When NbNi<sub>2</sub>Si<sub>3</sub> (Cm) is calculated with r2SCAN, the ρ is 5.803 g cm⁻³, the ⟨d<sub>NN</sub>⟩ is 2.338 Å and the average bond length from Nb to its 10 closest atoms is 2.668 Å.

We ran r2SCAN on Ca<sub>2</sub>HgCuP<sub>2</sub> (P-6m2) and found that its ρ is 5.396 g cm⁻³, its ⟨d<sub>NN</sub>⟩ is 2.626 Å, its unit-cell parameter a is 4.163 Å, its length of lattice vector c is 8.329 Å and its mean distance between the mercury site and the 3 closest atoms is 2.404 Å.

When ZrV<sub>2</sub>Ru<sub>3</sub> (P4/mmm) is calculated with r2SCAN, the ρ is 9.305 g cm⁻³, the ⟨d<sub>NN</sub>⟩ is 2.597 Å, the unit-cell parameter a is 2.979 Å, the length of lattice vector c is 9.982 Å and the mean distance between the vanadium site and the 8 closest atoms is 2.562 Å.

When Ga<sub>4</sub>Se<sub>3</sub>S (Cm) is calculated with r2SCAN+D3(BJ), the ρ is 4.782 g cm⁻³, the ⟨d<sub>NN</sub>⟩ is 2.406 Å, the unit-cell parameter a is 16.09 Å, the lattice parameter b is 3.712 Å, the length of lattice vector c is 6.425 Å and the interaxial angle β in the conventional cell is 97.58 °.